Calculated properties

compound	method	remark	result	expt.
cubic calcium pyrotantalate (110)/cubic cadmium sulfide (110)	r²SCAN+rVV10 with HSE06 band edges	-	valence offset (film less substrate) 0.33 eV; conduction offset (film less substrate) 1.93 eV	-
F-43m CdS(111)A on R-3m Bi2Se3(0001)	r²SCAN+rVV10 with HSE06 band edges	-	valence offset (film less substrate) 0.35 eV	-
orthorhombic beryllium silicon nitride (010)/cubic magnesium germanide (111)	r²SCAN+rVV10 with HSE06 band edges	-	valence offset (film less substrate) -2.96 eV; conduction offset (film less substrate) 3.12 eV	-
tetragonal PZT 50/50 (110) [perovskite (100)]/cubic barium zirconate (100)	r²SCAN+rVV10 with HSE06 band edges	-	valence offset (film less substrate) 0.70 eV	-
P63/mmc MoS2(0001) on P-3m1 Rb2PtC2(10-10)	r²SCAN+rVV10 with HSE06 band edges	-	valence offset (film less substrate) -1.05 eV; conduction offset (film less substrate) -1.10 eV	-
cubic DyNiSb(110)/trigonal zirconium disulfide (0001)	r²SCAN+rVV10 with HSE06 band edges	4f levels left out	valence offset (film less substrate) 1.16 eV; conduction offset (film less substrate) -0.08 eV	-
tetragonal InGaP₂(112) [zincblende (110)]/tetragonal copper indium diselenide (110), lattice match 2	r²SCAN+rVV10	not checked against measurements	valence offset (film less substrate) -0.49 eV; conduction offset (film less substrate) 0.87 eV	-
R3m MoS2(0001) on I-42d AgAlS2(101)	r²SCAN+rVV10 with HSE06 band edges	-	valence offset (film less substrate) 0.51 eV; conduction offset (film less substrate) -1.28 eV	-
Fd-3m Ge(100) on Cmcm DyCl3(001)	r²SCAN+rVV10 with HSE06 band edges	4f levels left out	valence offset (film less substrate) 3.64 eV; conduction offset (film less substrate) -0.48 eV	-
indium monoselenide (0001) [P-6m2]/orthorhombic germanium monosulfide (001)	r²SCAN+rVV10 with HSE06 band edges	-	valence offset (film less substrate) -0.61 eV; conduction offset (film less substrate) -1.19 eV	-
tetragonal copper aluminum diselenide (103)/tetragonal silver aluminum sulfide (103), lattice match 2	r²SCAN+rVV10	not checked against measurements	valence offset (film less substrate) 1.18 eV; conduction offset (film less substrate) 0.18 eV	-
orthorhombic calcium sulfate (100)/trigonal tellurium(10-10)	r²SCAN+rVV10 with HSE06 band edges	-	valence offset (film less substrate) -3.90 eV; conduction offset (film less substrate) 3.91 eV	-
R-3m KPrTe2(10-14) on Pnma CaSc2O4(001)	r²SCAN+rVV10 with HSE06 band edges	4f levels left out	valence offset (film less substrate) 3.18 eV; conduction offset (film less substrate) -0.42 eV	-
cubic cesium hydride (110)/rhombohedral cesium oxide (0001)	r²SCAN+rVV10 with HSE06 band edges	-	valence offset (film less substrate) -1.28 eV; conduction offset (film less substrate) -0.33 eV	-
tetragonal barium ditelluride (112)/orthorhombic magnesium germanium nitride (100)	r²SCAN+rVV10 with HSE06 band edges	-	valence offset (film less substrate) 1.63 eV; conduction offset (film less substrate) -1.46 eV	-
cubic thallium bromide (100)/hexagonal zinc sulfide (10-10)	r²SCAN+rVV10 with HSE06 band edges	-	valence offset (film less substrate) 0.26 eV; conduction offset (film less substrate) -1.33 eV	-
cubic gallium nitride (110)/trigonal silicon nitride (10-10)	r²SCAN+rVV10 with HSE06 band edges	-	valence offset (film less substrate) 0.43 eV; conduction offset (film less substrate) -2.71 eV	the interface of GaN with Si3N4: valence band offset = 0.4 eV (Si3N4's edge is the higher, (0001) face, type II alignment, on GaN (0001), photoemission), conduction band offset = 2.5 eV (Si3N4's edge is the higher, MBE film, in situ XPS)
P63mc GaN(10-10) on P42/mnm SnO2(110)	r²SCAN+rVV10 with HSE06 band edges	-	valence offset (film less substrate) 1.62 eV; conduction offset (film less substrate) 1.97 eV	-
cubic copper(I) bromide (110)/cubic zinc selenide (110)	r²SCAN+rVV10 with HSE06 band edges	not checked against measurements	valence offset (film less substrate) 0.37 eV; conduction offset (film less substrate) 0.21 eV	-
tetragonal SrCu₂O₂(100)/tetragonal tristrontium silicate (110)	r²SCAN+rVV10 with HSE06 band edges	-	valence offset (film less substrate) 0.70 eV; conduction offset (film less substrate) -1.82 eV	-
cubic cadmium sulfide (110)/cubic potassium auride oxide (110)	r²SCAN+rVV10 with HSE06 band edges	-	valence offset (film less substrate) -1.42 eV; conduction offset (film less substrate) -0.72 eV	-
R-3m NaLuS2(10-14) on R-3m CaCN2(01-12)	r²SCAN+rVV10 with HSE06 band edges	-	valence offset (film less substrate) 0.37 eV; conduction offset (film less substrate) -1.24 eV	-
rhombohedral gallium germanium telluride (0001)/tetragonal barium triselenide (100)	r²SCAN+rVV10 with HSE06 band edges	-	valence offset (film less substrate) 0.95 eV; conduction offset (film less substrate) -0.10 eV	-
I4/mcm TlInTe2(211) on I41/a BaAu2O4(101)	r²SCAN+rVV10 with HSE06 band edges	-	valence offset (film less substrate) 1.28 eV; conduction offset (film less substrate) -0.81 eV	-